At the r2SCAN on HSE06 geometries level, Li on Ga's site next to P on N's site in wurtzite GaN [P63mc] (charge +1, spin 1/2, about C1 symmetry, nucleus: Ga with 3 N at 1.88 to 1.90 Å, 2.94 Å from the atom with the most spin) (remark: this charge is never the stable one) shows a ⁶⁹Ga quadrupolar coupling constant C$_{Q}$ of 89.7 MHz and a local spin population from Voronoi analysis of 0.032 electrons.
At the r2SCAN on HSE06 geometries level, the F$_{\mathrm{O}}$-Ga$_{\mathrm{Zr}}$ associate in m-ZrO$_{2}$ (charge -1, spin 1/2, on the O site with 3 Zr at a mean 2.09 Å, about C1 symmetry, nucleus: Ga with 3 O at 1.92 to 2.07 Å, part of the defect and with the most spin) (remark: this charge is never the stable one) shows a ⁶⁹Ga quadrupolar coupling constant C$_{Q}$ of -22.7 MHz and a local spin population from Voronoi analysis of 0.474 electrons.
At the r2SCAN on HSE06 geometries level, Be on Ga's site next to Hf on Ga's site in beta-Ga2O3 [C2/m] (charge +1, spin 1/2, on the Ga site with 4 O at a mean 1.84 Å and the Ga site with 6 O at a mean 2.00 Å, about C1 symmetry, nucleus: Ga with 4 O at 1.83 to 1.88 Å, 3.35 Å from the atom with the most spin) shows a ⁶⁹Ga quadrupolar coupling constant C$_{Q}$ of 21.2 MHz and a local spin population from Voronoi analysis of 0.000 electrons.